1. β-Ga2O3 [C2/m], Zn on Ga's site next to interstitial Li, charge 0, on the Ga site with 6 O at 1.94 to 2.07 Å, atom: O with 2 Ga at 1.81 Å and 1 Zn at 1.91 Å, 1.9 Å from the defect: HSE06 ΔSCF on r2SCAN geometries (remark: such values missed their lab check) ΔE$_{B}$(O 1s) relative to the same site in the perfect lattice -0.42 eV, O 1s core-level binding energy shift relative to the average over O sites in the perfect crystal -0.29 eV